Calculated properties

Ga-Zn-O in the amorphous phase (Ga:Zn at. ratio 1:5), O atom (bonded to 4 Zn at 1.82 to 2.18 Å), defect-free, melt-quenched sample 2
functional: HSE06 on r2SCAN geometries
remark: such values missed their lab check; a learned potential made the glass
¹⁷O quadrupolar coupling constant C_Q: 3.66 MHz

amorphous InGaZnO4 (a-InGaZnO4), O atom (bonded to 1 In, 1 Ga and 2 Zn; 2.34 Å from the defect) at interstitial H (charge -1; as H on metal; nearest metals Zn at 1.6 Å, Zn at 1.8 Å, Ga at 2.6 Å, Zn at 2.7 Å and In at 3.2 Å)
functional: LAK on r2SCAN geometries
remark: such values missed their lab check; a learned potential made the glass; usually not the lowest form at this charge
¹⁷O quadrupolar coupling constant C_Q: -2.90 MHz

In-Zn-O in the amorphous phase (In:Zn at. ratio 2:1), O atom (bonded to 3 In and 1 Zn; 3.28 Å from the defect) at an O vacancy (charge 0; the missing O was bonded to 3 In and 1 Zn; nearest metals In at 1.7 Å, Zn at 1.8 Å, In at 2.2 Å, In at 3.0 Å and In at 3.3 Å)
functional: HSE06 on r2SCAN geometries
remark: such values missed their lab check; a learned potential made the glass; it may ionize in a larger cell
¹⁷O quadrupolar coupling constant C_Q: -2.88 MHz

a-InGaZnO (In:Ga:Zn = 1:3:6), O atom (bonded to 2 In and 1 Zn; to 1 In and 2 Zn without the defect; 1.62 Å from the defect) at interstitial H (charge -1; as a hydroxyl; nearest metals Zn at 2.4 Å, Zn at 2.7 Å, In at 2.7 Å, In at 2.7 Å and In at 2.8 Å)
functional: HSE06 on r2SCAN geometries
remark: such values missed their lab check; a learned potential made the glass; metals trap two of the electrons, and in HSE06 such forms are almost never as stable as charge +1; includes a lasting rearrangement of the glass; the sign means little, as η is near 1
¹⁷O quadrupolar coupling constant C_Q: -3.94 MHz

amorphous In-Ga-Zn oxide (In:Ga:Zn = 3:2:1), O atom (bonded to 2 In and 1 Zn; 3.65 Å from the defect) at interstitial H (charge -1; as a hydroxyl; nearest metals In at 2.6 Å, In at 2.7 Å, In at 2.9 Å, In at 2.9 Å and Ga at 3.2 Å)
functional: HSE06 on r2SCAN geometries
remark: such values missed their lab check; a learned potential made the glass; it may ionize in a larger cell; metals trap two of the electrons, and in HSE06 such forms are almost never as stable as charge +1; the sign means little, as η is near 1
¹⁷O quadrupolar coupling constant C_Q: -4.35 MHz

amorphous In-Ga-Zn oxide (In:Ga:Zn = 1:3:2), O atom (bonded to 2 Ga and 1 Zn at 1.82 to 2.02 Å), defect-free, quenched sample 5
functional: LAK on r2SCAN geometries
remark: such values missed their lab check; a learned potential made the glass
¹⁷O quadrupolar coupling constant C_Q: 3.82 MHz

a-InGaZnO (In:Ga:Zn = 3:1:1), O atom (bonded to 3 In; 3.70 Å from the defect) at an O vacancy (charge 0; the missing O was bonded to 2 In and 1 Zn; nearest metals In at 1.7 Å, Zn at 1.8 Å, In at 1.9 Å, In at 3.3 Å and Zn at 3.3 Å)
functional: HSE06 on r2SCAN geometries
remark: such values missed their lab check; a learned potential made the glass; it may ionize in a larger cell; includes a lasting rearrangement of the glass
¹⁷O quadrupolar coupling constant C_Q: -4.56 MHz

a-InGaZnO (In:Ga:Zn = 5:1:3), O atom (bonded to 4 In at 2.13 to 2.30 Å), defect-free, melt-quenched sample 2
functional: r2SCAN with semicore states
remark: such values missed their lab check; a learned potential made the glass
¹⁷O quadrupolar coupling constant C_Q: -2.77 MHz

amorphous In-Ga-Zn oxide (In:Ga:Zn = 1:1:2), O atom (bonded to 2 In and 2 Zn; 3.29 Å from the defect) at interstitial H (charge +1; as a hydroxyl; nearest metals Zn at 2.3 Å, In at 2.6 Å, In at 2.8 Å, Ga at 2.8 Å and Zn at 3.3 Å)
functional: DFT-r2SCAN
remark: such values missed their lab check; a learned potential made the glass
¹⁷O quadrupolar coupling constant C_Q: 2.60 MHz
asymmetry parameter of the nuclear quadrupole interaction: 0.78

amorphous In-Ga-Zn oxide (In:Ga:Zn = 2:1:3), O atom (bonded to 2 In and 1 Ga; 3.15 Å from the defect) at an O vacancy (charge 0; the missing O was bonded to 2 In, 1 Ga and 1 Zn; nearest metals In at 1.9 Å, In at 2.2 Å, Ga at 2.4 Å, Zn at 3.0 Å and Zn at 3.4 Å)
functional: HSE06 on r2SCAN geometries
remark: such values missed their lab check; a learned potential made the glass; includes a lasting rearrangement of the glass; the sign means little, as η is near 1
¹⁷O quadrupolar coupling constant C_Q: -4.71 MHz

amorphous In-Ga-Zn oxide (In:Ga:Zn = 5:1:6), O atom (bonded to 1 In, 1 Ga and 2 Zn; 2.72 Å from the defect) at an O vacancy holding one H (charge -1; as H on metal; the missing O was bonded to 2 In and 2 Zn; nearest metals Zn at 2.0 Å, Zn at 2.1 Å, In at 2.1 Å, In at 2.3 Å and In at 3.7 Å)
functional: LAK on r2SCAN geometries
remark: such values missed their lab check; a learned potential made the glass; metals trap two of the electrons, and in HSE06 such forms are almost never as stable as charge +1; includes a lasting rearrangement of the glass
¹⁷O quadrupolar coupling constant C_Q: 1.44 MHz

amorphous Ga2O3 (a-Ga2O3), O atom (bonded to 3 Ga; 3.08 Å from the defect) at an O vacancy (charge 0; the missing O was bonded to 3 Ga; nearest metals Ga at 1.3 Å, Ga at 1.7 Å, Ga at 3.0 Å, Ga at 3.2 Å and Ga at 3.3 Å)
functional: HSE06 on r2SCAN geometries
remark: such values missed their lab check; a learned potential made the glass; includes a lasting rearrangement of the glass
¹⁷O quadrupolar coupling constant C_Q: 6.70 MHz

a-InGaZnO (In:Ga:Zn = 2:1:1), O atom (bonded to 1 In, 1 Ga and 1 Zn; 3.63 Å from the defect) at an O vacancy (charge 0; the missing O was bonded to 2 In and 2 Zn; nearest metals Zn at 1.6 Å, Zn at 1.9 Å, In at 2.1 Å, In at 2.5 Å and Ga at 3.4 Å)
functional: DFT-r2SCAN
remark: such values missed their lab check; a learned potential made the glass
¹⁷O quadrupolar coupling constant C_Q: 4.51 MHz
asymmetry parameter of the nuclear quadrupole interaction: 0.55

In-Ga-O in the amorphous phase (In:Ga at. ratio 3:1), O atom (bonded to 3 In and 1 Ga at 1.85 to 2.34 Å), defect-free, melt-quenched sample 3
functional: r2SCAN with semicore states
remark: such values missed their lab check; a learned potential made the glass
¹⁷O quadrupolar coupling constant C_Q: 2.69 MHz

In-Ga-O in the amorphous phase (In:Ga at. ratio 2:1), O atom (bonded to 3 In; to 4 In without the defect; 3.70 Å from the defect) at an O vacancy (charge 0; the missing O was bonded to 1 In and 2 Ga; nearest metals In at 1.7 Å, Ga at 1.8 Å, Ga at 2.5 Å, Ga at 3.3 Å and In at 3.4 Å)
functional: LAK on r2SCAN geometries
remark: such values missed their lab check; a learned potential made the glass; includes a lasting rearrangement of the glass
¹⁷O quadrupolar coupling constant C_Q: 4.30 MHz

In-Zn-O in the amorphous phase (In:Zn at. ratio 1:1), O atom (bonded to 3 In and 1 Zn; 3.34 Å from the defect) at an O vacancy (charge 0; the missing O was bonded to 1 In and 3 Zn; nearest metals In at 1.5 Å, Zn at 1.7 Å, Zn at 2.4 Å, Zn at 2.4 Å and In at 3.4 Å)
functional: LAK on r2SCAN geometries
remark: such values missed their lab check; a learned potential made the glass
¹⁷O quadrupolar coupling constant C_Q: 1.97 MHz